Calculated properties

## trigonal Ta₂C (tantalum hemicarbide) (P3̄m1), Cd dopant on a C site
PBEsol on r²SCAN geometries results
remark: not checked against measurements
dissolution energy of Cd with bulk Cd and diamond as reference states: 9.33 eV

## non-crystalline GeSe, one N2 molecule, most stable site in a single supercell, center 2.87 Å from the nearest unperturbed host atom, shortest guest–host distance d(N–Ge) = 3.07 Å
rev-vdW-DF2 on r²SCAN+rVV10 geometries results
remark: not checked against measurements; a learned potential made the glass
solution energy (relative to the free gas, negative if bound): 0.24 eV

## cubic RuTi (Pm3̄m), F at a vacancy trap on the Ti sublattice, 1 Ru and 4 Ti around F, a single Ru shifted from its regular site to one normally occupied by Ti, counting the energy to form the vacancy, F₂ gas as the F source, removed Ti placed in a pure Ti reservoir
PBEsol on rescaled r²SCAN geometries results
remark: not checked against measurements
energy of solution ΔE_sol (ZPE not included): 2.20 eV
impurity solution energy after r2SCAN zero-point correction: 2.22 eV

## AuAl2 (Fm-3m), Ge on Au's site, rich limits set by the pure elements or spontaneous vacancies, ignoring other compounds
RPBE on r²SCAN geometries results
remark: not checked against measurements
Ge impurity formation energy in the Au-rich limit, referenced to bulk Ge: 1.53 eV
Ge impurity formation energy in the Al-rich limit, referenced to bulk Ge: 0.28 eV

## orthorhombic IrSi (iridium monosilicide) (Pnma), Pt at an interstitial site
optB86b-vdW on r²SCAN geometries results
remark: not checked against measurements; it pushes an atom of Ir off its site
heat of solution of Pt from bulk platinum: 1.60 eV

## cubic NiSi₂ (nickel disilicide) (Fm3̄m), Ag dopant on a Ni site
PBEsol on r²SCAN geometries results
remark: not checked against measurements
Ag impurity formation energy, referenced to bulk Ag and bulk Ni: 3.51 eV

## cubic NiAl (nickel monoaluminide) (Pm3̄m), Ir dopant on a Ni site
optB86b-vdW on r²SCAN geometries results
remark: not checked against measurements
Ir impurity formation energy, referenced to bulk Ir and bulk Ni: -0.36 eV

## tetragonal Mo₂N (dimolybdenum nitride) (I4₁/amd), Sb dopant on a Mo site
optB86b-vdW on r²SCAN geometries results
remark: not checked against measurements; the host's order may not be its lowest; the perfect host can distort, which makes this less sure
Sb impurity formation energy, referenced to bulk Sb and bulk Mo: 2.78 eV

## NbN (P-6m2), Na on Nb's site, rich limits set by the pure elements or spontaneous vacancies, ignoring other compounds
r2SCAN meta-GGA results
remark: not checked against measurements; a structure wasn't relaxed in its final electronic state
Na impurity formation energy in the Nb-rich limit, referenced to bulk Na: 3.62 eV
Na impurity formation energy in the N-rich limit, referenced to bulk Na: 0.97 eV

## tetragonal Ti₂N (dititanium nitride) (P4₂/mnm), Ga at an interstitial site
PBEsol on r²SCAN geometries results
remark: not checked against measurements
heat of solution of Ga from bulk gallium: 3.74 eV

## amorphous As2Se3, one triplet O2 molecule, at one cell's lowest site, centred 2.79 Å from the nearest atom of the undisturbed glass, closest contact O to As 2.81 Å
PBE0-D3(BJ) on r²SCAN+rVV10 geometries results
remark: not checked against measurements; a learned potential made the glass; the search can miss sites where the gas takes an electron or reacts
solution energy (relative to the free gas, negative if bound): 0.03 eV

## interstitial La in a-SiOₓ with stoichiometry parameter x = 1.75, net charge +1, Fermi energy at midgap, cell average over ground-state sites
PBEsol on r²SCAN geometries results
remark: not checked against measurements; the glass is a bond-switching model
incorporation energy with respect to bulk La: -0.72 eV
solution energy with a gas-phase La atom as reference: -5.46 eV

## additional Sb atom dissolved in a-SiC:H (42% H), net charge -1, Fermi energy at midgap, cell average over ground-state sites
r2SCAN meta-GGA results
remark: not checked against measurements; the glass is a bond-switching model
incorporation energy with respect to bulk Sb: 2.19 eV
solution energy with a gas-phase Sb atom as reference: -0.35 eV

## non-crystalline InGaZnO₄, one Ne atom, most stable site in a single supercell, center 2.39 Å from the nearest unperturbed host atom, shortest guest–host distance d(Ne–Zn) = 2.47 Å
rev-vdW-DF2 on r²SCAN+rVV10 geometries results
remark: not checked against measurements; a learned potential made the glass
solution energy (relative to the free gas, negative if bound): 0.51 eV

## RhSi (Pnma), interstitial Pd
RPBE on r²SCAN geometries results
remark: not checked against measurements; it pushes an atom of Rh off its site
heat of solution of Pd from bulk palladium: 2.61 eV

## cubic V (vanadium) (Im3̄m), F at an interstitial site, minimum-energy position, CN = 6 (F–V), via dissociation of HF into dissolved F and free H₂
PBEsol on rescaled r²SCAN geometries results
remark: not checked against measurements; run without spin, though r2SCAN would give the crystal moments
energy of solution ΔE_sol (ZPE not included): 0.76 eV
impurity solution energy after r2SCAN zero-point correction: 0.71 eV

## non-crystalline Na₂Si₂O₅, one triplet O2 molecule, most stable site in a single supercell, center 2.54 Å from the nearest unperturbed host atom, shortest guest–host distance d(O–Na) = 2.42 Å
r²SCAN on r²SCAN+rVV10 geometries results
remark: not checked against measurements; a learned potential made the glass; the search can miss sites where the gas takes an electron or reacts
solution energy (relative to the free gas, negative if bound): 0.12 eV

## MoN (Pnma), Ir on Mo's site, rich limits set by the pure elements or spontaneous vacancies, ignoring other compounds
RPBE on r²SCAN geometries results
remark: not checked against measurements; the perfect host can distort, which makes this less sure
Ir impurity formation energy in the Mo-rich limit, referenced to bulk Ir: 3.19 eV
Ir impurity formation energy in the N-rich limit, referenced to bulk Ir: 2.75 eV

## orthorhombic ZrSi₂ (zirconium disilicide) (Cmcm), Ta at an interstitial site
optB86b-vdW on r²SCAN geometries results
remark: not checked against measurements
heat of solution of Ta from bulk tantalum: 2.79 eV

## tetragonal WSi₂ (tungsten disilicide) (I4/mmm), Ca dopant on a W site, chemical-potential range limited by precipitation of the pure elements or by vacancies forming spontaneously, without other compounds as competing phases
PBEsol on r²SCAN geometries results
remark: not checked against measurements; may not be converged with the cell's size
Ca impurity formation energy in the W-rich limit, referenced to bulk Ca: 3.62 eV
Ca impurity formation energy in the Si-rich limit, referenced to bulk Ca: 2.28 eV

## non-crystalline MgSiO₃, one N2 molecule, most stable site in a single supercell, center 2.3 Å from the nearest unperturbed host atom, shortest guest–host distance d(N–Mg) = 2.39 Å
PBE0-D3(BJ) on r²SCAN+rVV10 geometries results
remark: not checked against measurements; a learned potential made the glass; bonds of the glass change
solution energy (relative to the free gas, negative if bound): 0.28 eV

## palladium interstitial in hydrogenated silicon nitride glass (SiN:H), 20 at.% hydrogen, net charge -1, Fermi energy at midgap, cell average over ground-state sites
DD-PBE0 on r²SCAN geometries results
remark: not checked against measurements; the glass is a bond-switching model; the guest binds to a flaw of the glass in some cells
solution energy with a gas-phase Pd atom as reference: -0.96 eV

## hexagonal TaN (tantalum mononitride) (P6̄m2), Sn dopant on a N site
optB86b-vdW on r²SCAN geometries results
remark: not checked against measurements; may not be converged with the cell's size
E_sol(Sn) vs. bulk Sn and N₂: 12.12 eV

## trigonal Nb₂N (diniobium nitride) (P3̄1m), Sn dopant on a N site, most stable of the symmetry-inequivalent sites
PBEsol on r²SCAN geometries results
remark: not checked against measurements
E_sol(Sn) vs. bulk Sn and N₂: 9.34 eV

## hexagonal Ti₂AlC (P6₃/mmc), Nb dopant on an Al site
PBEsol on r²SCAN geometries results
remark: not checked against measurements
Nb impurity formation energy, referenced to bulk Nb and bulk Al: 1.77 eV

## hexagonal Ti₅Si₃ (pentatitanium trisilicide) (P6₃/mcm), Cr dopant on a Ti site, most stable of the symmetry-inequivalent sites
RPBE on r²SCAN geometries results
remark: not checked against measurements
Cr impurity formation energy, referenced to bulk Cr and bulk Ti: 0.48 eV

## trigonal W₂C (tungsten semicarbide) (P3̄1m), Os dopant on a C site, most stable of the symmetry-inequivalent sites
PBEsol on r²SCAN geometries results
remark: not checked against measurements
dissolution energy of Os with bulk Os and diamond as reference states: 5.39 eV

## amorphous Si₄₀O₇₀ (SiOₓ, x = 1.75), one N2 molecule, most stable site in a single supercell, center 3.23 Å from the nearest unperturbed host atom, shortest guest–host distance d(N–O) = 3.11 Å
rev-vdW-DF2 on r²SCAN+rVV10 geometries results
remark: not checked against measurements; the glass is a bond-switching model
solution energy (relative to the free gas, negative if bound): -0.26 eV

## non-crystalline HfO₂, one triplet O2 molecule, most stable site in a single supercell, center 1.62 Å from the nearest unperturbed host atom, shortest guest–host distance d(O–Hf) = 2.27 Å
PBE0-D3(BJ) on r²SCAN+rVV10 geometries results
remark: not checked against measurements; a learned potential made the glass; bonds of the glass change; the search can miss sites where the gas takes an electron or reacts
solution energy (relative to the free gas, negative if bound): 1.95 eV

## Zr (P63/mmc), Sn on Zr's site
optB86b-vdW on r²SCAN geometries results
remark: not checked against measurements
heat of solution of Sn from bulk tin: -1.28 eV

## hexagonal TaB₂ (tantalum diboride) (P6/mmm), Zn dopant on a B site
optB86b-vdW on r²SCAN geometries results
remark: not checked against measurements
Zn impurity formation energy, referenced to bulk Zn and bulk B: 2.74 eV

## amorphous TiSi2O6, one Kr atom, at one cell's lowest site, centred 3.07 Å from the nearest atom of the undisturbed glass, closest contact Kr to O 3.17 Å
r²SCAN+rVV10 results
remark: not checked against measurements; a learned potential made the glass
solution energy (relative to the free gas, negative if bound): -0.28 eV
zero-point energy correction to the solution energy: 0.01 eV